Relaxed structures from a DFT study of these cases:
- an O vacancy with added 2 H near the interface of amorphous Al2O3 on β-Ga2O3(-201)
- an O vacancy near the interface of amorphous Al2O3 on β-Ga2O3(-201)

They can include metastable forms and reference structures, such as a clean host or a free molecule. Learned potentials proposed many of the starting structures, and made any amorphous part.

A periodic cell (Al48Ga60H2O161, charge +3, net moment 1 μB), relaxed in HSE06:
271
Lattice="10.5862 0 0 0.3246 10.5813 0 0 0 25.3893" pbc="T T T"
Al 0.442 9.937 0.033
Ga 5.926 8.694 0.115
Ga 3.647 6.662 0.244
Ga 7.809 0.159 0.446
Ga 9.856 2.256 0.373
Ga 1.69 4.233 0.443
O 3.376 4.854 0.786
O 5.418 6.952 0.751
O 0.99 2.651 1.018
O 7.605 9.058 0.959
O 0.417 5.517 1.056
O 4.745 9.97 1.082
O 9.573 0.475 1.154
O 6.177 4.033 1.193
O 8.389 6.135 1.165
O 6.643 1.451 1.267
O 3.857 1.905 1.267
O 2.578 7.713 1.27
O 10.469 8.503 1.298
O 1.826 10.433 1.304
O 8.749 3.39 1.372
Ga 6.415 5.902 2.021
Ga 4.316 3.776 2.106
Ga 2.055 1.608 2.239
Ga 8.671 8.032 2.185
Ga 3.184 9.282 2.179
Ga 1.021 7.196 2.253
Ga 5.037 0.807 2.456
Ga 7.247 2.912 2.533
Ga 9.34 4.959 2.496
Ga 10.828 10.113 2.629
O 2.724 3.235 3.131
O 4.907 5.33 3.112
O 7.09 7.377 3.115
O 3.297 0.38 3.304
O 9.882 6.721 3.257
O 5.487 2.527 3.352
O 7.653 4.638 3.378
O 2.061 6.039 3.42
O 4.275 8.189 3.402
O 1.472 8.839 3.404
O 9.229 9.463 3.42
O 0.601 1.091 3.459
O 10.504 3.921 3.534
O 6.451 10.251 3.486
O 8.32 1.763 3.597
Ga 3.764 6.507 3.97
Ga 5.969 8.539 4.015
Ga 1.631 4.373 4.065
Ga 7.778 0.104 4.164
Ga 9.997 2.268 4.162
Ga 9.769 6.867 5.141
Ga 3.205 0.501 5.171
Ga 5.389 2.632 5.221
Ga 7.573 4.752 5.235
Ga 1.392 8.941 5.253
O 4.91 0.937 5.712
O 9.283 5.189 5.722
O 0.864 7.265 5.737
O 3.079 9.412 5.747
O 7.089 3.063 5.756
O 1.501 4.475 5.929
O 3.678 6.595 5.868
O 5.876 8.694 5.894
O 7.697 0.243 6.001
O 2.076 1.698 5.968
O 9.883 2.378 6.003
O 4.237 3.828 5.951
O 6.424 5.946 5.958
O 8.625 8.039 5.954
O 10.807 10.152 5.986
Ga 4.863 5.371 6.942
Ga 4.112 8.338 6.946
Ga 0.518 1.121 6.981
Ga 8.119 2.013 7.026
Ga 2.69 3.241 6.965
Ga 10.303 4.131 6.993
Ga 1.911 6.222 6.959
Ga 7.066 7.476 6.953
Ga 9.247 9.573 6.981
Ga 6.269 10.469 6.98
O 9.33 0.763 8.009
O 6.556 1.433 8.01
O 0.935 2.89 7.991
O 8.742 3.562 8.017
O 3.12 5.014 7.984
O 0.359 5.651 8
O 5.295 7.113 7.977
O 2.538 7.771 7.952
O 7.475 9.215 7.994
O 4.729 9.881 7.974
O 1.552 0.059 8.226
O 3.734 2.185 8.213
O 5.902 4.312 8.223
O 8.092 6.416 8.228
O 10.277 8.518 8.236
Ga 3.255 0.497 8.747
Ga 5.415 2.637 8.783
Ga 7.587 4.75 8.798
Ga 9.79 6.837 8.782
Ga 1.396 8.951 8.758
Ga 0.833 3.016 9.84
Ga 3.024 5.127 9.846
Ga 5.221 7.217 9.835
Ga 7.391 9.33 9.846
Ga 9.238 0.879 9.857
O 0.338 1.341 10.425
O 2.523 3.454 10.416
O 4.707 5.565 10.45
O 6.897 7.664 10.45
O 9.065 9.79 10.451
O 3.173 0.612 10.617
O 10.269 4.204 10.645
O 4.067 8.403 10.626
O 1.297 9.068 10.629
O 8.092 2.066 10.674
O 5.334 2.745 10.661
O 7.504 4.855 10.68
O 1.877 6.316 10.66
O 9.697 6.956 10.663
O 6.251 10.531 10.65
Ga 1.4 0.25 11.604
Ga 6.521 1.502 11.643
Ga 3.58 2.391 11.643
Ga 8.712 3.629 11.637
Ga 0.311 5.741 11.649
Ga 2.509 7.846 11.628
Ga 4.686 9.951 11.599
Ga 5.733 4.499 11.709
Ga 7.932 6.593 11.701
Ga 10.132 8.707 11.65
O 2.041 1.778 12.625
O 2.931 9.586 12.644
O 10.753 10.258 12.644
O 4.778 1.157 12.726
O 4.164 3.936 12.682
O 6.369 6.03 12.723
O 8.583 8.126 12.698
O 6.956 3.252 12.762
O 9.139 5.359 12.777
O 0.714 7.51 12.764
O 7.537 0.453 12.916
O 9.752 2.591 12.864
O 1.337 4.695 12.866
O 5.717 8.902 12.874
O 3.494 6.849 12.97
Ga 9.265 0.898 13.317
Ga 0.889 2.994 13.315
Ga 5.206 7.241 13.439
Ga 7.416 9.328 13.363
Ga 3.012 5.147 13.453
Al 2.868 9.693 14.393
Al 4.679 1.19 14.499
Al 6.916 3.315 14.535
Al 0.567 7.614 14.545
Al 9.165 5.386 14.567
O 4.507 10.113 14.954
O 1.431 0.277 15.097
O 6.32 1.713 15.103
O 8.561 3.779 15.148
O 10.761 5.965 15.109
O 2.142 8.247 15.137
O 9.237 0.978 15.172
O 0.862 2.971 15.168
O 5.712 4.446 15.251
O 2.93 5.087 15.282
O 8.003 6.521 15.336
O 5.368 7.312 15.32
O 7.364 9.386 15.278
O 3.592 2.303 15.368
O 9.999 8.75 15.411
Al 6.39 5.969 15.937
Al 10.76 10.386 15.941
Al 1.954 1.764 16.017
Al 7.086 0.438 16.075
Al 9.866 2.749 16.095
Al 4.054 3.902 16.1
Al 8.472 8.039 16.249
Al 5.513 8.939 16.183
Al 1.345 5.15 16.412
Al 2.304 8.279 16.932
O 0.259 1.418 17.038
O 5.592 0.004 17.075
H 8.555 1.891 17.233
O 10.445 4.193 17.164
O 6.829 8.131 17.348
O 3.921 8.964 17.253
O 8.22 0.459 17.404
O 2.506 4.064 17.374
O 1.478 6.773 17.353
O 1.04 9.494 17.378
O 2.662 0.998 17.548
O 6.758 5.421 17.569
O 4.951 3.676 17.706
O 9.311 7.203 17.661
Al 4.067 0.043 17.931
Al 1.113 0.436 18.227
Al 8.193 6.03 18.386
Al 6.559 3.869 18.657
Al 3.606 4.187 18.709
Al 0.295 7.447 18.691
Al 10.147 4.137 18.892
Al 7.53 0.651 18.986
O 8.385 4.322 18.986
O 6.468 2.033 19.076
Al 6.616 8.309 19.11
O 3.895 5.665 19.599
O 10.617 5.791 19.557
O 1.996 8.018 19.582
O 4.333 0.479 19.672
O 4.888 8.402 19.681
O 7.507 6.897 19.761
O 7.537 9.679 19.757
O 0.979 0.236 19.898
O 0.391 2.95 19.894
O 10.188 8.652 19.901
O 8.887 1.151 20.032
O 3.372 2.989 20.005
Al 3.493 7.284 20.086
Al 5.039 2.168 20.207
O 5.771 4.018 20.318
H 8.466 1.681 20.735
Al 1.137 9.149 20.834
Al 4.367 9.745 20.798
Al 1.854 3.148 20.856
Al 10.562 1.343 20.966
Al 8.968 9.489 21.012
Al 4.959 5.398 21.182
Al 0.257 5.852 21.313
Al 7.934 6.504 21.441
O 1.613 4.72 21.684
O 4.049 6.932 21.74
O 2.847 9.481 21.723
O 5.455 1.706 21.911
O 9.181 5.253 21.854
O 10.498 10.29 21.86
O 1.512 1.859 21.96
O 6.327 6.255 22.035
O 0.838 7.374 21.974
O 8.596 8.023 22.016
O 5.508 9.416 22.069
O 9.417 2.248 22.239
O 7.761 0.042 22.277
O 4.284 4.361 22.539
Al 6.108 0.178 22.741
Al 5.438 7.699 22.814
Al 8.846 3.773 22.948
Al 5.527 3.164 22.971
Al 2.663 4.797 23.137
Al 9.2 0.676 23.257
O 7.131 3.728 23.495
Al 3.066 9.446 23.541
Al 1.709 1.753 23.706
Al 0.967 7.388 23.72
Al 8.585 8.258 23.791
O 6.858 7.967 23.976
O 3.034 0.566 24.078
O 2.098 3.441 24.114
O 4.238 8.212 24.144
O 2.23 6.177 24.157
O 1.49 8.981 24.226
O 0.197 1.044 24.326
O 9.862 7.032 24.253
O 9.734 4.158 24.414
O 9.383 9.738 24.372
O 5.232 2.434 24.511
O 6.158 10.544 24.471
O 8.225 1.675 24.663
Al 4.446 0.938 25.204
Al 6.824 2.864 25.258
Al 9.594 5.653 25.326

A periodic cell (Al48Ga60H2O161, charge +3, net moment 1 μB), relaxed in HSE06:
271
Lattice="10.5862 0 0 0.3246 10.5813 0 0 0 25.3893" pbc="T T T"
Al 0.452 9.927 0.028
Ga 5.936 8.682 0.105
Ga 3.657 6.653 0.245
Ga 7.819 0.148 0.439
Ga 9.865 2.248 0.365
Ga 1.702 4.228 0.43
O 5.428 6.943 0.75
O 3.385 4.846 0.789
O 1.002 2.643 1.006
O 0.424 5.505 1.048
O 7.612 9.048 0.953
O 9.582 0.466 1.148
O 4.755 9.962 1.079
O 6.185 4.022 1.187
O 8.395 6.123 1.162
O 6.652 1.44 1.26
O 3.866 1.897 1.263
O 2.586 7.704 1.269
O 10.476 8.495 1.297
O 1.833 10.425 1.302
O 8.759 3.381 1.368
Ga 6.423 5.894 2.02
Ga 4.322 3.767 2.105
Ga 2.061 1.602 2.235
Ga 8.677 8.025 2.182
Ga 3.191 9.275 2.176
Ga 1.027 7.19 2.252
Ga 5.042 0.8 2.454
Ga 7.254 2.905 2.527
Ga 9.346 4.952 2.494
Ga 10.832 10.108 2.625
O 2.729 3.226 3.132
O 4.913 5.324 3.113
O 7.096 7.371 3.116
O 3.301 0.374 3.303
O 5.492 2.521 3.349
O 9.886 6.715 3.255
O 7.656 4.633 3.374
O 2.065 6.033 3.42
O 4.279 8.183 3.402
O 1.474 8.834 3.404
O 9.234 9.459 3.419
O 0.604 1.087 3.455
O 10.508 3.915 3.534
O 6.455 10.246 3.486
O 8.323 1.759 3.596
Ga 3.768 6.501 3.97
Ga 5.973 8.534 4.014
Ga 1.635 4.367 4.065
Ga 7.782 0.1 4.164
Ga 10.001 2.263 4.162
Ga 9.765 6.868 5.138
Ga 3.201 0.503 5.169
Ga 5.385 2.634 5.219
Ga 7.568 4.754 5.231
Ga 1.388 8.942 5.253
O 4.905 0.939 5.712
O 9.278 5.191 5.721
O 0.859 7.266 5.737
O 3.074 9.414 5.748
O 7.085 3.065 5.756
O 1.497 4.475 5.929
O 3.673 6.595 5.869
O 5.871 8.695 5.894
O 7.693 0.245 6.002
O 2.072 1.698 5.972
O 9.879 2.378 6.005
O 4.234 3.829 5.954
O 6.419 5.946 5.96
O 8.621 8.04 5.955
O 10.803 10.153 5.99
Ga 4.857 5.373 6.947
Ga 4.105 8.34 6.947
Ga 0.513 1.123 6.985
Ga 8.113 2.016 7.027
Ga 2.686 3.243 6.969
Ga 10.296 4.133 6.992
Ga 1.905 6.224 6.96
Ga 7.06 7.478 6.955
Ga 9.242 9.575 6.984
Ga 6.263 10.472 6.979
O 9.323 0.768 8.014
O 6.55 1.436 8.013
O 0.928 2.893 7.995
O 8.736 3.565 8.02
O 3.111 5.017 7.989
O 0.352 5.652 8.003
O 5.285 7.117 7.98
O 2.53 7.774 7.955
O 7.467 9.218 7.994
O 4.723 9.884 7.977
O 1.546 0.063 8.234
O 3.727 2.189 8.221
O 5.895 4.316 8.228
O 8.084 6.419 8.232
O 10.27 8.521 8.24
Ga 3.249 0.5 8.752
Ga 5.409 2.64 8.789
Ga 7.58 4.754 8.802
Ga 9.783 6.84 8.784
Ga 1.388 8.954 8.764
Ga 0.818 3.026 9.843
Ga 5.197 7.23 9.839
Ga 7.373 9.338 9.846
Ga 9.222 0.888 9.863
Ga 3.005 5.137 9.852
O 0.321 1.353 10.434
O 2.507 3.464 10.426
O 4.689 5.575 10.454
O 6.875 7.674 10.451
O 9.047 9.799 10.452
O 3.162 0.623 10.624
O 4.038 8.416 10.629
O 1.274 9.082 10.636
O 8.078 2.073 10.687
O 5.325 2.754 10.668
O 10.254 4.207 10.662
O 7.49 4.864 10.686
O 1.857 6.327 10.669
O 9.68 6.961 10.665
O 6.235 10.536 10.66
Ga 1.379 0.258 11.61
Ga 3.572 2.397 11.648
Ga 2.483 7.86 11.643
Ga 4.663 9.96 11.607
Ga 6.507 1.507 11.654
Ga 8.693 3.638 11.653
Ga 5.718 4.512 11.714
Ga 0.289 5.755 11.659
Ga 7.911 6.599 11.7
Ga 10.11 8.721 11.656
O 2.033 1.779 12.635
O 4.777 1.171 12.739
O 4.149 3.946 12.685
O 6.347 6.045 12.726
O 8.561 8.131 12.69
O 2.896 9.606 12.659
O 10.724 10.278 12.656
O 6.95 3.27 12.777
O 9.122 5.373 12.793
O 0.689 7.536 12.775
O 7.522 0.454 12.929
O 9.732 2.6 12.889
O 1.316 4.708 12.873
O 5.678 8.91 12.876
O 3.471 6.858 12.97
Ga 9.242 0.909 13.347
Ga 0.878 3.002 13.295
Ga 7.384 9.323 13.344
Ga 2.994 5.157 13.448
Ga 5.178 7.249 13.453
Al 2.796 9.742 14.411
Al 4.692 1.199 14.516
Al 6.909 3.336 14.55
Al 9.156 5.434 14.584
Al 0.538 7.668 14.562
O 4.45 10.149 14.967
O 6.334 1.73 15.124
O 10.758 6.005 15.117
O 2.122 8.272 15.149
O 1.317 0.276 15.15
O 9.112 1.063 15.22
O 0.867 2.954 15.152
O 8.564 3.808 15.177
O 7.303 9.375 15.242
O 5.706 4.472 15.264
O 2.921 5.094 15.275
O 5.34 7.325 15.327
O 3.584 2.313 15.363
O 7.995 6.553 15.362
O 9.954 8.785 15.428
Al 7.192 0.427 16.023
Al 1.946 1.743 15.982
Al 6.383 6.004 15.959
Al 9.9 2.796 16.063
Al 4.049 3.912 16.1
Al 10.559 10.42 16.115
Al 5.512 8.969 16.17
Al 8.444 8.098 16.297
Al 1.376 5.212 16.413
Al 2.292 8.336 16.939
O 5.63 0.03 17.06
O 0.155 1.462 17.098
O 10.488 4.221 17.144
O 8.331 0.025 17.314
O 6.794 8.098 17.346
O 3.917 9.01 17.258
O 2.536 4.128 17.391
O 1.484 6.815 17.354
O 1.012 9.52 17.43
O 2.637 1.033 17.535
H 8.424 2.898 17.522
O 6.78 5.378 17.568
O 4.964 3.618 17.697
O 9.313 7.208 17.671
Al 4.079 0.088 17.891
Al 1.099 0.48 18.244
Al 8.22 6.004 18.365
Al 6.574 3.812 18.616
Al 3.643 4.164 18.718
Al 0.303 7.463 18.693
Al 7.62 0.518 18.84
Al 10.229 4.136 18.877
O 8.443 4.257 18.932
O 6.566 1.956 19.011
Al 6.617 8.268 19.114
O 4.357 0.46 19.643
O 3.945 5.641 19.603
O 10.632 5.785 19.551
O 2.011 7.995 19.601
O 7.522 6.844 19.749
O 4.896 8.36 19.691
O 7.543 9.633 19.754
O 1.018 0.233 19.912
O 0.438 2.932 19.876
O 10.207 8.648 19.909
O 8.936 1.076 19.951
O 3.415 2.955 20.001
Al 3.504 7.253 20.105
Al 5.109 2.117 20.17
O 5.817 3.961 20.284
H 8.448 1.638 20.578
Al 1.158 9.143 20.836
Al 4.384 9.726 20.777
Al 1.897 3.119 20.854
Al 10.576 1.327 20.968
Al 8.977 9.479 21.004
Al 4.995 5.358 21.167
Al 0.28 5.833 21.31
Al 7.956 6.485 21.436
O 1.643 4.702 21.666
O 2.87 9.463 21.72
O 9.2 5.228 21.836
O 4.059 6.883 21.757
O 5.487 1.672 21.888
O 10.516 10.277 21.86
O 1.526 1.847 21.965
O 6.347 6.23 22.021
O 0.852 7.351 21.979
O 8.611 8.004 22.008
O 5.519 9.39 22.055
O 9.427 2.227 22.211
O 7.779 0.02 22.268
O 4.308 4.322 22.515
Al 6.125 0.147 22.728
Al 5.447 7.673 22.807
Al 8.858 3.747 22.933
Al 5.545 3.124 22.955
Al 2.694 4.79 23.121
Al 9.213 0.66 23.246
O 7.143 3.706 23.479
Al 3.08 9.434 23.537
Al 1.723 1.745 23.709
Al 0.981 7.371 23.723
Al 8.598 8.243 23.782
O 6.87 7.946 23.966
O 3.044 0.554 24.077
O 2.118 3.437 24.105
O 4.253 8.201 24.141
O 2.249 6.161 24.155
O 9.873 7.015 24.25
O 1.502 8.967 24.223
O 0.206 1.035 24.32
O 9.74 4.141 24.403
O 9.395 9.724 24.367
O 5.244 2.413 24.5
O 6.168 10.524 24.46
O 8.236 1.663 24.654
Al 4.458 0.922 25.201
Al 6.832 2.851 25.251
Al 9.598 5.636 25.321

A periodic cell (Al48Ga60H2O161, charge +2), relaxed in HSE06:
271
Lattice="10.5862 0 0 0.3246 10.5813 0 0 0 25.3893" pbc="T T T"
Al 0.457 9.941 0.023
Ga 5.945 8.689 0.096
Ga 3.665 6.664 0.241
Ga 7.826 0.154 0.432
Ga 9.871 2.26 0.354
Ga 1.709 4.238 0.421
O 3.391 4.856 0.796
O 5.436 6.95 0.752
O 1.006 2.657 1.009
O 0.428 5.514 1.045
O 7.613 9.06 0.962
O 9.589 0.475 1.148
O 4.76 9.969 1.081
O 6.19 4.029 1.188
O 8.4 6.128 1.161
O 6.657 1.446 1.262
O 3.87 1.905 1.264
O 2.593 7.71 1.274
O 10.48 8.503 1.299
O 1.839 10.434 1.304
O 8.764 3.386 1.371
Ga 6.427 5.899 2.022
Ga 4.325 3.773 2.106
Ga 2.064 1.611 2.233
Ga 8.681 8.033 2.179
Ga 3.196 9.283 2.177
Ga 1.03 7.197 2.252
Ga 5.047 0.805 2.453
Ga 7.257 2.909 2.526
Ga 9.349 4.957 2.492
Ga 10.836 10.115 2.623
O 2.734 3.231 3.137
O 4.917 5.33 3.116
O 7.101 7.377 3.118
O 3.303 0.381 3.304
O 9.888 6.721 3.255
O 5.494 2.527 3.35
O 7.658 4.639 3.374
O 2.068 6.038 3.42
O 4.283 8.188 3.403
O 1.476 8.841 3.406
O 9.237 9.466 3.419
O 0.607 1.094 3.455
O 10.511 3.921 3.534
O 6.457 10.251 3.489
O 8.327 1.763 3.597
Ga 3.77 6.507 3.973
Ga 5.976 8.539 4.018
Ga 1.638 4.372 4.068
Ga 7.785 0.105 4.166
Ga 10.004 2.269 4.164
Ga 9.76 6.875 5.141
Ga 3.196 0.51 5.172
Ga 5.381 2.64 5.221
Ga 7.565 4.761 5.233
Ga 1.383 8.949 5.256
O 4.902 0.944 5.709
O 9.277 5.195 5.717
O 0.857 7.27 5.733
O 3.072 9.417 5.744
O 7.083 3.069 5.75
O 1.495 4.48 5.931
O 3.67 6.599 5.87
O 5.867 8.699 5.896
O 7.689 0.25 6.002
O 2.066 1.705 5.973
O 9.877 2.385 6.004
O 4.229 3.834 5.955
O 6.414 5.952 5.96
O 8.615 8.047 5.953
O 10.797 10.161 5.988
Ga 0.507 1.129 6.994
Ga 8.107 2.022 7.029
Ga 2.68 3.248 6.978
Ga 10.292 4.138 6.997
Ga 4.853 5.378 6.954
Ga 1.9 6.228 6.964
Ga 7.055 7.484 6.962
Ga 4.099 8.346 6.952
Ga 9.236 9.582 6.99
Ga 6.257 10.477 6.983
O 9.316 0.774 8.013
O 6.541 1.444 8.007
O 0.92 2.898 8
O 8.728 3.574 8.013
O 3.105 5.02 7.992
O 0.346 5.66 7.999
O 5.278 7.122 7.982
O 2.523 7.779 7.952
O 7.459 9.224 7.995
O 4.712 9.892 7.975
O 1.544 0.061 8.228
O 3.724 2.187 8.216
O 5.894 4.316 8.223
O 8.085 6.42 8.225
O 10.271 8.521 8.23
Ga 3.241 0.504 8.767
Ga 5.402 2.644 8.799
Ga 7.576 4.759 8.811
Ga 9.779 6.845 8.792
Ga 1.384 8.957 8.775
Ga 5.183 7.234 9.849
Ga 9.207 0.893 9.868
Ga 0.803 3.028 9.859
Ga 2.994 5.136 9.862
Ga 7.358 9.345 9.854
O 0.313 1.346 10.421
O 2.499 3.458 10.418
O 4.682 5.572 10.446
O 6.868 7.673 10.439
O 9.041 9.796 10.433
O 3.138 0.627 10.633
O 4.019 8.419 10.628
O 1.269 9.077 10.638
O 6.205 10.545 10.641
O 8.055 2.084 10.667
O 5.306 2.758 10.668
O 10.232 4.212 10.655
O 7.482 4.872 10.685
O 1.843 6.32 10.676
O 9.678 6.968 10.663
Ga 1.364 0.267 11.628
Ga 4.645 9.964 11.619
Ga 6.485 1.514 11.652
Ga 3.542 2.402 11.672
Ga 8.675 3.639 11.664
Ga 5.705 4.515 11.723
Ga 0.273 5.747 11.679
Ga 7.901 6.605 11.707
Ga 2.469 7.856 11.659
Ga 10.1 8.716 11.657
O 1.993 1.798 12.647
O 10.712 10.272 12.634
O 4.75 1.173 12.737
O 4.133 3.95 12.682
O 6.335 6.053 12.719
O 8.543 8.145 12.672
O 2.89 9.608 12.671
O 6.933 3.281 12.767
O 9.123 5.398 12.787
O 0.691 7.529 12.782
O 7.505 0.442 12.88
O 9.71 2.576 12.869
O 1.3 4.681 12.878
O 5.665 8.902 12.863
O 3.464 6.842 12.968
Ga 9.22 0.888 13.331
Ga 0.829 2.996 13.377
Ga 7.364 9.323 13.359
Ga 2.971 5.146 13.465
Ga 5.166 7.247 13.47
Al 2.811 9.742 14.43
Al 4.689 1.215 14.526
Al 6.904 3.366 14.557
Al 9.149 5.468 14.595
Al 0.565 7.645 14.58
O 4.467 10.162 14.979
O 1.312 0.257 15.15
O 6.332 1.742 15.081
O 8.551 3.858 15.119
O 0.185 5.987 15.126
O 9.062 0.939 15.183
O 0.757 2.934 15.22
O 2.159 8.253 15.151
O 7.287 9.418 15.233
O 5.691 4.501 15.261
O 2.898 5.069 15.283
O 5.348 7.347 15.329
O 3.548 2.312 15.364
O 8.012 6.612 15.378
O 9.988 8.752 15.414
Al 7.329 0.508 15.98
Al 1.883 1.738 16.002
Al 6.409 6.033 15.967
Al 4.049 3.902 16.111
Al 10.549 10.371 16.131
Al 9.724 2.791 16.22
Al 5.563 9.007 16.166
Al 1.356 5.179 16.443
Al 8.465 8.198 16.365
Al 2.337 8.311 16.941
O 5.697 0.069 17.099
O 0.147 1.39 17.107
H 8.261 2.34 17.091
O 10.463 4.223 17.202
O 6.778 8.094 17.349
O 3.953 9.028 17.259
O 8.707 10.311 17.26
O 2.56 4.127 17.413
O 1.509 6.799 17.363
O 1.041 9.465 17.445
O 2.64 1.026 17.535
O 6.806 5.358 17.553
O 4.997 3.581 17.699
O 9.32 7.222 17.7
Al 4.11 0.115 17.882
Al 1.115 0.435 18.243
Al 8.212 6.015 18.378
Al 6.665 3.759 18.594
Al 7.638 0.475 18.728
Al 3.691 4.152 18.724
Al 0.32 7.475 18.686
Al 10.187 4.158 18.927
O 8.434 4.332 19.035
O 6.609 1.923 19.06
Al 6.604 8.282 19.11
O 4.36 0.467 19.647
O 3.976 5.64 19.606
O 10.666 5.804 19.571
O 2.029 7.993 19.622
O 4.892 8.361 19.706
O 7.54 9.642 19.735
O 7.501 6.87 19.75
O 1.04 0.233 19.919
O 8.955 1.005 19.906
O 0.421 2.939 19.901
O 10.226 8.66 19.913
O 3.428 2.957 20.013
Al 3.517 7.243 20.114
Al 5.142 2.113 20.168
O 5.833 3.942 20.277
H 8.421 1.603 20.454
Al 1.901 3.125 20.845
Al 1.168 9.149 20.84
Al 4.382 9.734 20.773
Al 10.576 1.334 20.952
Al 8.978 9.507 20.968
Al 5.025 5.345 21.156
Al 0.3 5.85 21.317
Al 7.97 6.492 21.416
O 1.658 4.71 21.672
O 2.876 9.471 21.734
O 4.071 6.87 21.769
O 5.49 1.667 21.901
O 9.22 5.248 21.856
O 10.524 10.29 21.864
O 1.532 1.856 21.964
O 6.366 6.226 22.025
O 0.869 7.364 21.995
O 8.621 8.018 21.988
O 5.517 9.391 22.059
O 9.428 2.23 22.204
O 7.783 0.017 22.271
O 4.328 4.326 22.52
Al 6.13 0.145 22.722
Al 5.458 7.669 22.798
Al 5.558 3.123 22.95
Al 8.868 3.755 22.922
Al 2.715 4.799 23.114
Al 9.222 0.665 23.229
O 7.154 3.709 23.483
Al 3.092 9.44 23.54
Al 1.732 1.754 23.7
Al 0.992 7.379 23.733
Al 8.61 8.256 23.754
O 6.884 7.955 23.962
O 3.051 0.562 24.083
O 2.132 3.446 24.104
O 4.264 8.203 24.148
O 2.26 6.163 24.163
O 1.516 8.974 24.236
O 0.215 1.046 24.322
O 9.88 7.027 24.252
O 9.744 4.14 24.407
O 9.403 9.732 24.368
O 5.252 2.423 24.503
O 6.174 10.53 24.461
O 8.242 1.668 24.656
Al 4.466 0.932 25.199
Al 6.841 2.86 25.246
Al 9.602 5.643 25.315
